DFT results

The Al vacancy paired with a C interstitial defect (V_Al–C_i) in scandium trialuminide in Pm-3m was studied in RPBE + defect scattering theory (remark: not checked against measurements), where its residual resistivity in the dilute limit equals 17.8 μΩ cm per at.%.

Interstitial O next to a vacancy of Al in Al2Sc in Fd-3m was studied in LAK + defect scattering theory (remark: not checked against measurements), where its residual resistivity in the dilute limit equals 35.2 μΩ cm per at.%.

Within RPBE + defect scattering theory, C at a vacancy of Cu near Cu on Al's site in Cu3Al in Pmmn (axes labelled so that a is shorter than b) (remark: not checked against measurements; another form has nearly the same energy) is found to have a residual resistivity in the dilute limit (averaged over directions) of 12.3 μΩ cm per at.%.

One extra Zr atom in zirconium monosilicide in Cmcm (on a Si site, having kicked out the Si atom) was studied in r2SCAN + defect scattering theory (remark: not checked against measurements; may not be converged with the cell's size; less reliable, as a host atom has left its site), where its residual resistivity in the dilute limit (averaged over directions) equals 71.9 μΩ cm per at.%, its residual resistivity in the dilute limit (along a) equals 79.8 μΩ cm per at.%, its residual resistivity in the dilute limit (along b) equals 75.3 μΩ cm per at.% and its residual resistivity in the dilute limit (along c) equals 60.6 μΩ cm per at.%.

Within LAK + defect scattering theory, the Al vacancy paired with a N interstitial defect (V_Al–N_i) in platinum dialuminide in Fm-3m (remark: not checked against measurements; only metastable, as the same atoms are lower as a pair) is found to have a residual resistivity in the dilute limit of 17.4 μΩ cm per at.%.

Within RPBE + defect scattering theory, the Al vacancy paired with an O interstitial defect (V_Al–O_i) in Al3Li in Pm-3m (remark: not checked against measurements) is found to have a residual resistivity in the dilute limit of 11.6 μΩ cm per at.%.

The reconfigured defect derived from C substituting for Ca in calcium disilicide in R-3m was studied in LAK + defect scattering theory (remark: not checked against measurements; a host atom left its site as it relaxed), where its residual resistivity in the dilute limit (averaged over directions) equals 151 μΩ cm per at.%.

Interstitial N next to a vacancy of Ni in Ni5Al3 in Cmmm (vacancy on the 2a Ni site, with the a axis shorter than b) was studied in LAK + defect scattering theory (remark: not checked against measurements), where its residual resistivity in the dilute limit (averaged over directions) equals 41.7 μΩ cm per at.%.

An added Nb atom in Al3Nb in I4/mmm (having taken the site of one Al, which it pushed off, D022 structure) was studied in PBEsol + defect scattering theory (remark: not checked against measurements; only the initial slope, as a whole at.% may add far less; less reliable, as a host atom has left its site; may not be converged with the cell's size), where its residual resistivity in the dilute limit (averaged over directions) equals 385 μΩ cm per at.%.

One extra P atom in titanium disilicide in Fddd (on the Si sublattice, displacing the host Si, axes ordered a < b < c) was studied in PBEsol + defect scattering theory (remark: not checked against measurements; a host atom left its site as it relaxed; probably only metastable against splitting into two defects), where its residual resistivity in the dilute limit (averaged over directions) equals 10.6 μΩ cm per at.%.

Within RPBE + defect scattering theory, interstitial N next to a vacancy of Y in Al3Y in P63/mmc (in a hole beside the vacant site) (remark: not checked against measurements) is found to have a residual resistivity in the dilute limit (averaged over directions) of 66.0 μΩ cm per at.%.

Within RPBE + defect scattering theory, the reconfigured defect derived from H substituting for Al in CuAl in C2/m (initially on the 4i Al site, nearest neighbor Cu at 2.50 Å, β = 125°) (remark: not checked against measurements; a host atom left its site as it relaxed) is found to have a residual resistivity in the dilute limit (averaged over directions) of 6.53 μΩ cm per at.%.

O at a vacancy of Pt near Pt on Si's site in PtSi in Pnma was studied in r2SCAN + defect scattering theory (remark: not checked against measurements; the crystal distorts easily, so it may depend on the cell; may depend on the cell's size), where its residual resistivity in the dilute limit (averaged over directions) equals 53.1 μΩ cm per at.%.

Interstitial O in Pd2Al3 in P-3m1 (having pushed one Pd off its site) was studied in r2SCAN + defect scattering theory (remark: not checked against measurements; less reliable, as a host atom has left its site), where its residual resistivity in the dilute limit (averaged over directions) equals 28.6 μΩ cm per at.%, its residual resistivity in the dilute limit (along a) equals 24.8 μΩ cm per at.% and its residual resistivity in the dilute limit (along c) equals 36.1 μΩ cm per at.%.

Within PBEsol + defect scattering theory, the Al vacancy paired with an O interstitial defect (V_Al–O_i) in tantalum trialuminide in I4/mmm (D0_22 phase, vacant Al 4d site) (remark: not checked against measurements; only the initial slope, as a whole at.% may add far less; spin-orbit coupling would change it) is found to have a residual resistivity in the dilute limit (averaged over directions) of 77.4 μΩ cm per at.%.

Within RPBE + defect scattering theory, off-center N on the Si site in niobium disilicide in P6222 (remark: not checked against measurements) is found to have a residual resistivity in the dilute limit (averaged over directions) of 70.7 μΩ cm per at.%.